Calculated properties

Q: What does DFT-PBEsol give for CN$_{2}$NiTi$_{2}$ (space group P3m1, no. 156)?
A: The unit cell dimension a is 2.999 Å, the c-axis lattice parameter is 7.536 Å, the volumetric mass density is 5.499 g/cm3 and the average nearest-neighbor distance ⟨d$_{NN}$⟩ is 1.980 Å.